Calculated properties

r2SCAN ΔSCF on r2SCAN+rVV10 geometries run on bare Mo(110), surface Mo atom (bonded to 10 Mo, and to N of the adsorbate; 0.1 Å above the adsorbate-free surface's top heavy atom; one of 2 alike) beside intact adsorbed N2H4, coverage 0.89 per nm² finished: core-level Mo 3d5/2 binding energy (from the Fermi level, calibrated to one measured line) = 227.78 eV, core-level Mo 3d5/2 binding-energy shift (relative to the substrate's own line) = -0.11 eV, initial-state part of the Mo 3d5/2 shift (relative to the substrate's own line) = 0.01 eV, final-state (screening) part of the Mo 3d5/2 shift (relative to the substrate's own line) = -0.12 eV